Computed values

Calculations on interstitial O near the a-HfO₂/a-InGaZn₄O₇ interface (a-HfO₂ side, 4.3 Å from interface 1, nearest neighbors 2 Hf and 1 O (q = +2), 3 Hf (q = -2)) with r2SCAN (remark: one site in one model; the glass itself may hold the carrier; not converged with the cell's size; the same calculation in HSE06 missed its lab check) yield a +2/+1 CTL referenced to the VBM of amorphous InGaZn₄O₇ of 0.72 eV and a 0/-2 CTL referenced to the VBM of amorphous InGaZn₄O₇ of 1.09 eV.

Calculations on interstitial O near the a-Al₂O₃/a-InGaZn₄O₇ interface (within the a-Al₂O₃ film, 1.4 Å away from interface no. 2, (2 Al, 1 In)-coordinated at net charge +1, (2 Al, 1 In)-coordinated at net charge -2) with HSE06 (remark: one site in one model; the glass itself may hold the carrier; the defect moves or rebonds away from this site; its depth differs with its charge; this method missed its lab check) yield a 0/-2 CTL referenced to the VBM of amorphous InGaZn₄O₇ of 1.49 eV, a trap depth below the conduction band of amorphous InGaZn₄O₇, 0/-2 transition of 0.99 eV, a 0/-2 CTL referenced to the VBM of amorphous Al₂O₃ of 1.51 eV and a trap depth below the conduction band of amorphous Al₂O₃, 0/-2 transition of 3.93 eV.